Computed values

Si: the Si(001) surface with 1 Al and 3 N added, structure d2ca65 by PBEsol -> energy from the start -0.98 eV